DFT results

With r2SCAN meta-GGA, we obtain for a RhSiP(110) slab [Pmn2_1] an E_surf of 1.33 J m-2.

With r2SCAN+rVV10, we obtain for Ba2Sr2GeTe2 [I-4] (remark: with spin-orbit coupling) a formation energy ΔE_cp relative to the most competing phases of 61 meV/atom.

With r2SCAN meta-GGA, we obtain for Nb2PtSe6 [P-3m1] an enthalpy of formation of -0.80 eV/atom.

With HSE06 hybrid DFT, we obtain for CdBeO2 [Pna2_1] a calculated lowest direct bandgap of 3.14 eV, a calculated fundamental gap including spin–orbit effects of 2.95 eV, a calculated density of 6.07 g/cm^3 and a formation energy ΔE_cp relative to the most competing phases of 78 meV/atom.

Calculations on a Ta4Ir2N(100) slab [Fd-3m] with r2SCAN meta-GGA yield a work function of 3.84 eV.

With r2SCAN meta-GGA, we obtain for a MgVOsIr(001) slab [Pmma] a work function of 4.31 eV.

With r2SCAN meta-GGA, we obtain for BaCu4Se3 [Cmcm] a shear modulus of 20 GPa and a Young's modulus of elasticity of 55 GPa.

Calculations on LiAlTa2Nb2O12 [C2/m] with HSE06 hybrid DFT yield a calculated VBM–CBM gap of 4.16 eV.